formula  symmetry  system  method  avg. NN spacing (Y–O) [angstrom]  avg. NN spacing (Bi–O) [angstrom]
Bi$_{0.875}$Y$_{0.125}$VO$_{4}$  I4$_{1}$/amd  disordered solid solution  r²SCAN  2.39  2.45